Calculated properties

B3PW91 run on ordered CdS0.4Se0.2Te0.4 in R3m finished: calculated Eg^dir = 1.156 eV
MACE-MPA-0 (machine-learned potential) run on Ge1 Mg2 S4 in I-42m finished: bulk modulus K = 35 GPa